LaIr (space group P63/mmc), Y substituting for La, 1 in 16; HSE06; substitution energy E_sub: 0.00 eV
Ti5RuAlC3 (space group R3m), Si substituting for C (site 3 of 3), 1 in 12; PBEsol; substitution energy E_sub: 3.47 eV